formula	symmetry	system	method	result
CsSb2Se4	P-1	-	PBEsol	lattice constant a 6.464 Å; lattice constant b 7.088 Å; lattice constant c 9.670 Å
CoMg₂O₄	Fd3̄m	Li substituting for Mg (Li(Mg)), 1 in every 8 substituted	PBE	lattice constant a 8.386 Å; mean distance from the doped site to its 6 nearest neighbours 2.127 Å; change in volume per atom -0.773 %
MoB2	P63/mmc	C substituting for B (site 2 of 3), 12.5% C	PBE	lattice constant a 2.958 Å; lattice constant c 14.43 Å; mean distance from the doped site to its 3 nearest neighbours 1.708 Å; change in volume per atom -0.953 %
ordered Ge₀.₇₅Si₀.₂₅O₂	Immm	-	PBE	lattice constant a 5.710 Å; lattice constant b 6.244 Å; lattice constant c 6.267 Å